r2SCAN run on triclinic FeGa2Se3S (space group No. 1) finished: asymptotic Curie temperature = -25 K